DFT results

DFT-PBEsol run on Y4In2O (yttrium indium oxide) in I4/mmm finished: calculated band-gap energy = 0.00 eV
DFT-r2SCAN run on Ga2NSb in Pmc21, at 4 GPa finished: calculated band-gap energy = 0.00 eV
r2SCAN+rVV10 run on HfZrNbTe6 in P3m1, -0.8% biaxial strain in the (0001) plane finished: calculated band-gap energy = 0.00 eV
HISS run on In3AlSb4 in R3m finished: calculated band-gap energy = 1.12 eV